* monoclinic NbSe5 (C2/m, #12): rev-vdW-DF2 D_calc 5.76 g/cm³, E_compound − E_competing phases 94 meV/atom, total DOS at the Fermi energy 0.37 per eV per atom
* Mg3WN4 (Pmn21): r²SCAN D_calc 5.05 g/cm³, E_compound − E_competing phases -153 meV/atom, cohesive energy 5.11 eV/atom